DFT results

When Al0.83Sc0.17N (wurtzite), Lu content 12.5% of cation sites (fully relaxed, single Al34Sc8Lu6N48 SQS) is calculated with HSE06 hybrid DFT (remark: not checked against measurements), the a lattice parameter is 3.269 Å and the unit-cell parameter c is 5.028 Å.
When a C atom (in C9H17HfN2; bonded to 3 H and N; one of 4 alike) of the adsorbed product of the step HfCp(NMe2)3 → Hf(C5H5)(NMe2)2* + NMe2* on HfO2(-111) (monoclinic, clean surface) (coverage 0.76 × 10¹⁴ cm⁻²) is calculated with HSE06 ΔSCF on r2SCAN+rVV10 geometries (remark: not checked against measurements; the product may have lower forms), the carbon 1s binding energy relative to that of C bonded to 3 H and one N in cyclopentadienyl tris(dimethylamino)hafnium vapour is 0.02 eV.
When anatase TiO2 co-doped with 1 La and 1 Sb on Ti sites per 8 formula units (lowest-energy configuration found, zero stress) is calculated with DFT (PBEsol) (remark: the same calculation in r2SCAN+rVV10 missed its lab check; the rutile cell is partly reconstructed; functionals give different forms of the rutile cell; these methods wrongly put other TiO2 phases below rutile), the energy relative to rutile is -53.9 meV per formula unit.
We ran r2SCAN+rVV10//rev-vdW-DF2 on cymene adsorbed on Ru(0001) (cymene: p-cymene) (remark: the same calculation in rev-vdW-DF2 missed its lab check) and found that its adsorbate binding energy (negative = attractive) is -3.25 eV and its ΔE_f [CH4(g)/H2(g) reference] is 6.60 eV.
When a pair of neutral Ne and Nb atoms in vacuum (ΔE = E_pair − ΣE_atom, lowest electronic state identified) is calculated with scalar-relativistic LDA (remark: not checked against measurements), the E_int at R = 0.2 Å is 7794.4 eV, the E_int at R = 0.25 Å is 4862.1 eV, the E_int at R = 0.3 Å is 3169.6 eV, the E_int at R = 0.35 Å is 2157.9 eV, the E_int at R = 0.4 Å is 1530.0 eV and the E_int at R = 0.45 Å is 1121.3 eV.
We ran r2SCAN meta-GGA on slip by 1/2[1-10] on (111) in GaSb (F-43m) (in the shuffle set, with 10×10²⁰ free holes per cm³) (remark: not checked against measurements) and found that its unstable stacking energy, atoms relaxed only perpendicular to the fault plane is 1029 mJ/m², its fractional slip displacement at the energy maximum, relaxed only along the plane normal is 0.5 and its maximum restoring stress, relaxation along the plane normal only is 8.22 GPa.
We ran RPBE//rev-vdW-DF2 on the elementary step Ti(C2H5)F3* + H* ⟶ TiF3* + C2H6* on Al-terminated γ-phase TiAl(110) (remark: this method puts whole depositions too far uphill; may include the slab's own magnetism) and found that its reaction energy E_rxn, non-interacting separate adsorbates is 0.00 eV.
When an O atom (bonded to 2 In and 2 Zn at 2.04 to 2.28 Å) in amorphous oxide with a metal composition of In:Ga:Zn = 5:1:6 (pristine, quenched model 3) is calculated with r2SCAN with semicore states (remark: such values missed their lab check; a learned potential made the glass), the nuclear quadrupole coupling constant C_Q of ¹⁷O is -2.07 MHz.